r2SCAN+rVV10 predicts that cubic In4GeSe4 (space group Pa-3, no. 205) has a frequency of the lowest Γ-point optical mode of 37 cm⁻¹, a highest optical phonon frequency for q → 0 including the nonanalytic term of 242 cm⁻¹ and a polar coupling factor 1/ε(∞) − 1/ε(0) of 0.0374.

r2SCAN+rVV10 gives tetragonal Ca4MnSe5 (space group I-4, no. 82) a frequency of the lowest Γ-point optical mode of 59 cm⁻¹.

r2SCAN+rVV10 gives orthorhombic Mg2CdS3 (space group Fdd2, no. 43) a frequency of the lowest Γ-point optical mode of 42 cm⁻¹ and a highest optical phonon frequency for q → 0 including the nonanalytic term of 412 cm⁻¹.

r2SCAN+U gives Sr3Fe3SbSi2O14 (space group P321) a frequency of the lowest Γ-point optical mode of 39 cm⁻¹.

r2SCAN+U predicts that monoclinic Li4Al3Cr3Sb2O16 (space group Cm, no. 8) has a frequency of the lowest Γ-point optical mode of 126 cm⁻¹.

r2SCAN+U gives monoclinic Li4FeSi2O7 (space group Cc, no. 9) a frequency of the lowest Γ-point optical mode of 100 cm⁻¹.

r2SCAN+U predicts that orthorhombic SrV3O7 (space group Pmmn, no. 59) has a frequency of the lowest Γ-point optical mode of 77 cm⁻¹.

r2SCAN+U gives orthorhombic manganese uranate (space group Imma, no. 74) a frequency of the lowest Γ-point optical mode of 41 cm⁻¹.

r2SCAN+U predicts that NbV3O8 (space group Cm) has a frequency of the lowest Γ-point optical mode of 123 cm⁻¹.

r2SCAN+rVV10 gives cubic sodium thioantimonate(III) (space group P2_13, no. 198) a frequency of the lowest Γ-point optical mode of 58 cm⁻¹, a highest optical phonon frequency for q → 0 including the nonanalytic term of 356 cm⁻¹ and a mean polar phonon frequency of 136 cm⁻¹.

r2SCAN+U predicts that monoclinic NiMnIn2O6 (space group P2_1/c, no. 14) has a frequency of the lowest Γ-point optical mode of 83 cm⁻¹.

r2SCAN+U predicts that triclinic CuHgMn2O6 (space group P-1, no. 2) has a frequency of the lowest Γ-point optical mode of 52 cm⁻¹.

r2SCAN gives Mn2GaPaO6 (space group R3) a frequency of the lowest Γ-point optical mode of 117 cm⁻¹.

r2SCAN+rVV10 predicts that zinc telluride has a frequency of the lowest Γ-point optical mode of 181 cm⁻¹, a highest optical phonon frequency for q → 0 including the nonanalytic term of 208 cm⁻¹ and a mean polar phonon frequency of 181 cm⁻¹.

r2SCAN predicts that Mg3IrO6 (space group R-3) has a frequency of the lowest Γ-point optical mode of 119 cm⁻¹.

r2SCAN+rVV10 gives orthorhombic Mg4Te3S (space group Pmm2, no. 25) a frequency of the lowest Γ-point optical mode of 48 cm⁻¹, a highest optical phonon frequency for q → 0 including the nonanalytic term of 356 cm⁻¹ and a mean polar phonon frequency of 263 cm⁻¹.

r2SCAN+U predicts that orthorhombic gallium ferrite has a frequency of the lowest Γ-point optical mode of 90 cm⁻¹.

r2SCAN+U predicts that GdTiTaO6 (space group P312) has a frequency of the lowest Γ-point optical mode of 24 cm⁻¹.

r2SCAN gives rhombohedral ZrNbC2 (space group R-3m, no. 166) a frequency of the lowest Γ-point optical mode of 162 cm⁻¹ and a maximum zone-center phonon frequency without the nonanalytic correction of 682 cm⁻¹.

r2SCAN gives orthorhombic Co2Mn3O8 (space group Pmn2_1, no. 31) a frequency of the lowest Γ-point optical mode of 71 cm⁻¹.

r2SCAN+rVV10 predicts that trigonal Ga2ZrF6 (space group P-3m1, no. 164) has a frequency of the lowest Γ-point optical mode of -31 cm⁻¹ and a maximum zone-center phonon frequency without the nonanalytic correction of 615 cm⁻¹.

r2SCAN gives RbO3 (space group P21/c) a frequency of the lowest Γ-point optical mode of 44 cm⁻¹.

r2SCAN predicts that cubic Zr3AlC4 (space group Pm-3m, no. 221) has a frequency of the lowest Γ-point optical mode of 181 cm⁻¹ and a maximum zone-center phonon frequency without the nonanalytic correction of 558 cm⁻¹.

r2SCAN+rVV10 gives orthorhombic Er3GaS6 (space group Cmc2_1, no. 36) a frequency of the lowest Γ-point optical mode of 70 cm⁻¹, a highest optical phonon frequency for q → 0 including the nonanalytic term of 391 cm⁻¹ and a mean polar phonon frequency of 183 cm⁻¹.